trigonal AlGaN2(11-20) slab in P3m1, 6.3 Å thick film by GGA-PBEsol -> surface energy 2.11 J m-2
ZrN in P63/mmc, (10-10) surface, 11.0 Å film by rVV10 (remark: doubtful: it includes the strain energy of another functional's geometry) -> surface energy 2.29 J m-2
TiSi in Cmmm, (100) surface, 7.3 Å film by GGA-PBE -> surface energy 1.55 J m-2
Ca2N in R-3m, (11-20) surface, 8.9 Å film by PET-OMAD-S (machine-learned potential) -> surface energy 0.69 J m-2
rhombohedral CdSnTe2(11-20) slab in R-3m, 4.4 Å thick film by LDA (remark: doubtful: it includes the strain energy of another functional's geometry) -> surface energy 0.27 J m-2
trigonal Te(0001) slab, 7.9 Å thick film by WC (remark: doubtful: it includes the strain energy of another functional's geometry) -> surface energy 0.57 J m-2
beta-PbF2(111) slab, 10.2 Å thick film by GGA-PBE (remark: doubtful: it includes the strain energy of another functional's geometry) -> surface energy 0.17 J m-2
orthorhombic HfZrC2(010) slab in Pmmn, 9.3 Å thick film by GGA-PBE (remark: doubtful: it includes the strain energy of another functional's geometry) -> surface energy 1.68 J m-2